First-principles data

Formula  Space group  Method  Conduction-band density-of-states effective mass [m0]  Effective density of states in the conduction band at room temperature [per cm³]  Energy separation between the two lowest conduction bands [eV]  Valence-band hole effective mass [m0]  Hole density-of-states effective mass [m0]  VB effective density of states at room temperature [per cm³]
PtCs2TeSe  Imm2  r²SCAN+rVV10  2.5  1e+20  1.47  1.1  1.1  3e+19